DFT results

* AuPdZr (space group I4mm), (1 1 0) face: PET-MAD H2 dissociation TS energy from a machine-learning potential on structures it optimized 0.07 eV, non-dissociative H2 adsorption energy for structures optimised and evaluated with a machine-learning interatomic potential -0.39 eV, co-adsorption energy of neighbouring H2 fragments from a machine-learning interatomic potential at its own optimised geometries -0.13 eV